{"formula": "Lu12AgTa3O28", "sg": "P2", "xc": "r2SCANh", "magnetic moment per atom [μB per atom]": 0.00}
{"formula": "Eu4MgC3P2", "sg": "C2", "xc": "r2SCAN meta-GGA", "remark": "the magnetic order is undecided", "magnetic moment per atom [μB per atom]": 2.80}
{"formula": "Mg7Zn3Ni5O15", "sg": "Imm2", "xc": "HSE06 hybrid DFT", "magnetic moment per atom [μB per atom]": 0.00}
{"formula": "Y24FeSi7", "sg": "Pm", "xc": "r2SCAN meta-GGA", "magnetic moment per atom [μB per atom]": 0.25}
{"formula": "Li2YPd2", "sg": "P4/mmm", "xc": "r2SCAN meta-GGA", "magnetic moment per atom [μB per atom]": 0.00}
{"formula": "SrCa3Mn8O16", "sg": "P21/m", "xc": "r2SCAN+U", "magnetic moment per atom [μB per atom]": 0.00}
{"formula": "full-Heusler LuPd2Sn", "xc": "r2SCAN meta-GGA", "magnetic moment per atom [μB per atom]": 0.00}
{"formula": "Mg4SnTaN6", "sg": "C2", "xc": "r2SCAN meta-GGA", "magnetic moment per atom [μB per atom]": 0.00}
{"formula": "V3Fe", "sg": "Fm-3m", "xc": "r2SCAN meta-GGA", "magnetic moment per atom [μB per atom]": 0.17}
{"formula": "Na10LiAl11O22", "sg": "Cm", "xc": "r2SCAN meta-GGA", "magnetic moment per atom [μB per atom]": 0.00}
{"formula": "AcMgFe7Sc15S32", "sg": "R3m", "xc": "r2SCAN meta-GGA", "magnetic moment per atom [μB per atom]": 0.07}
{"formula": "lithium hexafluoroaurate", "sg": "R-3", "xc": "r2SCAN+rVV10", "magnetic moment per atom [μB per atom]": 0.00}
{"formula": "BiAs", "sg": "R3", "xc": "r2SCAN+D4", "magnetic moment per atom [μB per atom]": 0.00}
{"formula": "CaMnO3", "sg": "Pnma", "xc": "r2SCAN+U", "magnetic moment per atom [μB per atom]": 0.00}
{"formula": "BaLa4Dy4Ru6", "sg": "P4/mmm", "xc": "r2SCAN meta-GGA", "remark": "4f moments left out; the magnetic order is undecided", "magnetic moment per atom [μB per atom]": 0.00}
{"formula": "Cu12Al", "sg": "Im-3", "xc": "r2SCAN meta-GGA", "magnetic moment per atom [μB per atom]": 0.00}
{"formula": "Ta2CS", "sg": "P3m1", "xc": "r2SCAN meta-GGA", "magnetic moment per atom [μB per atom]": 0.00}
{"formula": "alumotantite (aluminum orthotantalate)", "xc": "HSE06 hybrid DFT", "magnetic moment per atom [μB per atom]": 0.00}
{"formula": "LiLa5Si4ON10", "sg": "P1", "xc": "r2SCAN meta-GGA", "magnetic moment per atom [μB per atom]": 0.00}
{"formula": "scandium orthoborate", "sg": "C2/c", "xc": "HSE06 hybrid DFT", "magnetic moment per atom [μB per atom]": 0.00}
{"formula": "Zr3C2As2", "sg": "P-3m1", "xc": "r2SCAN meta-GGA", "magnetic moment per atom [μB per atom]": 0.00}
{"formula": "CdPd2Te6", "sg": "C2/m", "xc": "r2SCAN+rVV10", "magnetic moment per atom [μB per atom]": 0.00}
{"formula": "mercuric tungstate", "sg": "Pbcn", "xc": "r2SCAN+rVV10", "magnetic moment per atom [μB per atom]": 0.00}
{"formula": "Pb16HgZr15O48", "sg": "R3", "xc": "HSE06 hybrid DFT", "magnetic moment per atom [μB per atom]": 0.00}
{"formula": "Ti3P-type Nb3Si", "sg": "P42/n", "xc": "r2SCAN meta-GGA", "magnetic moment per atom [μB per atom]": 0.00}
{"formula": "CsNaCa2Re2O10", "sg": "P4/nmm", "xc": "r2SCAN meta-GGA", "magnetic moment per atom [μB per atom]": 0.00}
{"formula": "MgIn2SnN4", "sg": "I-4", "xc": "r2SCAN+rVV10", "magnetic moment per atom [μB per atom]": 0.00}
{"formula": "Sc8In23MoS48", "sg": "R3", "xc": "r2SCAN meta-GGA", "remark": "the magnetic order is undecided", "magnetic moment per atom [μB per atom]": 0.04}
{"formula": "MnInGaS4", "sg": "P3m1", "xc": "r2SCAN+U+rVV10", "magnetic moment per atom [μB per atom]": 0.00}
{"formula": "Ga3CrO6", "sg": "I-4m2", "xc": "r2SCAN+U", "magnetic moment per atom [μB per atom]": 0.00}
{"formula": "gadolinium titanium tantalate", "sg": "P21/c", "xc": "r2SCAN meta-GGA", "magnetic moment per atom [μB per atom]": 0.00}
{"formula": "HfB2O5", "sg": "P21/c", "xc": "PBE0", "magnetic moment per atom [μB per atom]": 0.00}